First-principles data

η2-AlCu, (100) surface, 15.9 Å film
functional: r²SCAN
computed energy gap: 0.00 eV
observed: bulk AlCu (C2/m): band gap = 0 eV (metallic, no gap)